rev-vdW-DF2 predicts that the surface reaction CH2C(O)CHCHCHCH* + O* ⟶ CH2C(O)CHCHCHC* + OH* on the Pt(111) slab (remark: this method missed its lab check) has an activation barrier from the separately adsorbed reactants of 1.46 eV.

r2SCAN+rVV10//rev-vdW-DF2 predicts that the reaction MoH2Cp2* + O* → MoH2(Cp)* + cyclo[CH(O)CHCHCHCH]* on Mo(111) (remark: the same calculation in rev-vdW-DF2 missed its lab check; an adsorbate's ring lies on the surface, and has nearly left its metal; the barrier may be far too high, as the path may not begin at the reactant's lowest pose; DFT didn't follow the whole path) has an activation barrier from the separately adsorbed reactants of 2.41 eV.

optB88-vdW//rev-vdW-DF2 predicts that the reaction Rh(acac)(cod)* + O* → Rh(CH3C(O)CHC(CH2)O)(cod)* + OH* on Rh(100) (acac: acetylacetonate, cod: 1,5-cyclooctadiene) (remark: the same calculation in rev-vdW-DF2 missed its lab check) has an activation barrier from the separately adsorbed reactants of 1.01 eV.

RPBE//rev-vdW-DF2 gives the elementary step *WF6 + *Si(CH3)3 → *WF5 + *SiF(CH3)3 on the W(110) surface (remark: an adsorbed state has a lower form, perhaps behind a barrier; the path may rise further; a lower path, on which other bonds change too, may exist; only an estimate, as no saddle converged; further bonds break past the saddle) an activation barrier from the separately adsorbed reactants of 0.90 eV.

r2SCAN+rVV10//rev-vdW-DF2 predicts that the reaction AlF* + H* → Al* + HF* on Al-terminated Ni2Al3(10-11) (remark: the same calculation in rev-vdW-DF2 missed its lab check; a lower path, on which other bonds change too, may exist) has an activation barrier from the separately adsorbed reactants of 2.84 eV.

rev-vdW-DF2 gives the surface reaction Al(C2H5)3Cl* + RuCl(CO)3* ⟶ Al(C2H5)2Cl* + Ru(C2H5)Cl(CO)3* on the Al/Ru-terminated RuAl(110) slab (remark: this method missed its lab check; a bond is so stretched that an adsorbate may be little more than its pieces; a lower path, on which other bonds change too, may exist; the barrier may be far too high, as the path may not begin at the reactant's lowest pose; only an estimate, as no saddle converged) an activation barrier from the separately adsorbed reactants of 2.06 eV.

RPBE//rev-vdW-DF2 predicts that the reaction CoH(PF3)4* + H* → Co(PF3)4* + H2* on Co/Si-terminated CoSi(100) precovered with 10.2 H per nm² (1.56 nm² cell) has an activation barrier from the separately adsorbed reactants of 0.79 eV.

rev-vdW-DF2 gives the reaction Ru(PhEt)(chd)* + O* → Ru(PhEt)* + cyclo[CH(O)CH2CH2CHCHCH]* on Ru(10-11) (PhEt: ethylbenzene, chd: 1,3-cyclohexadiene) (remark: this method missed its lab check; an adsorbed state has a lower form, perhaps behind a barrier; a lower path, on which other bonds change too, may exist; the path's real top is probably higher; only an estimate, as no saddle converged) an activation barrier from the separately adsorbed reactants of 4.68 eV.

r2SCAN+rVV10//rev-vdW-DF2 gives the surface reaction Ti(CH3)Cl3* + SiCl3* ⟶ Ti(CH3)Cl2* + SiCl4* on the Si/Ti-terminated Ti5Si3(0001) slab (remark: the same calculation in rev-vdW-DF2 missed its lab check; run without spin, with rev-vdW-DF2's change with spin added; the program warned about an electronic state; the path may rise further; only an estimate, as no saddle converged) an activation barrier from the separately adsorbed reactants of 4.14 eV.

r2SCAN+rVV10//rev-vdW-DF2 gives the surface step NH3* + F* ⟶ NH2* + HF* on Mo5Si3(110) terminated by Si (remark: the same calculation in rev-vdW-DF2 missed its lab check; a lower minimum lies just before the saddle) an activation barrier from the separately adsorbed reactants of 1.26 eV.

rev-vdW-DF2 gives the reaction TiCpCl3* + Si* → TiCpCl2* + SiCl* on Si/Ti-terminated C54-TiSi2(131) (axes a < b < c) (remark: this method missed its lab check; the barrier may be too low, as DFT didn't follow the whole path) an activation barrier from the separately adsorbed reactants of 0.63 eV.

RPBE//rev-vdW-DF2 predicts that the reaction Al(C2H5)3I* + Cu* → Al(C2H5)2I* + Cu(C2H5)* on Al/Cu-terminated θ-CuAl2(101) (remark: a lower path, on which other bonds change too, may exist; only an estimate, as no saddle converged) has an activation barrier from the separately adsorbed reactants of 0.66 eV.

rev-vdW-DF2 predicts that the reaction Ir(MeCp)(chd)* + O* → Ir(chd)* + cyclo[C(CH3)(O)CHCHCHCH]* on Ir(111) precovered with 7.4 O per nm² (1.61 nm² cell, chd: 1,3-cyclohexadiene) (remark: this method missed its lab check on clean surfaces' barriers; an adsorbed state may be short-lived; the path may rise further; only an estimate, as no saddle converged) has an activation barrier from the separately adsorbed reactants of 2.06 eV.

RPBE//rev-vdW-DF2 gives Al(CH3)2* + ZrI4* → Al(CH3)2I* + ZrI3* on the Al-terminated (110) surface of D0₂₃ ZrAl3 (remark: close to its periodic image, so may depend on the cell's size; only an estimate, as no saddle converged) an activation barrier from the separately adsorbed reactants of 0.82 eV.

r2SCAN+rVV10//rev-vdW-DF2 predicts that NH3_ads + Cl_ads → NH2_ads + HCl_ads on mixed Al/Cu-terminated η2-CuAl(001) (b < c < a) (remark: the same calculation in rev-vdW-DF2 missed its lab check; a lower minimum lies just before the saddle) has an activation barrier from the separately adsorbed reactants of 1.95 eV.